{"compound": "ScNbPt2Sn2", "space_group": "Pmn21", "system": "holes", "method": "r2SCAN + spin-orbit coupling", "remark": "The undoped crystal's own electrons and holes change the coefficient by 10 μV/K or more up to 10¹⁸ per cm³ at 600 K and up to 10¹⁹ at 900 K, and the second set's often at heavier doping and lower temperature too. Those values, of which some even have their sign reversed, hang on the gap, and on giving electrons and holes the same relaxation time. HSE06 gives these bands a gap of 0.88 eV", "thermopower at 900 K for a doping level of 1e+18 cm⁻³ [μV K⁻¹]": -11, "thermopower at 900 K for a doping level of 1e+19 cm⁻³ [μV K⁻¹]": 213, "thermopower at 900 K for a doping level of 1e+20 cm⁻³ [μV K⁻¹]": 266, "thermopower at 900 K for a doping level of 1e+21 cm⁻³ [μV K⁻¹]": 107}
{"compound": "Ho2NiB4O10", "space_group": "P21/c", "method": "r2SCAN+U and HSE06", "maximum polar-mode LO frequency ωLO [cm^-1]": 1327}